{"compound": "V migration along the hcp Ru (10-12)[1-210] symmetric tilt GB", "method": "RPBE", "remark": "the same calculation in r2SCAN missed its lab check", "energy of the substitutional V above the most stable state of V there [eV]": 0.00, "energy of the pair of substitutional V and a vacancy on Ru sites above the most stable state of V there [eV]": 1.49, "energy of the V interstitial or interstitialcy above the most stable state of V there [eV]": 3.24}